First-principles data

| compound | system | functional | minimum O-W internuclear distance [Å] | net atomic charge of the O solute from Bader analysis [e] | increase in normal expansion over the pure, solute-free grain boundary [Å] |
|---|---|---|---|---|---|
| bcc-W Σ19 (116)[1-10] symmetric tilt grain boundary containing O | interstitial, 3.23 solute atoms per nm² | r2SCAN | 2.03 | -1.27 | 0.23 |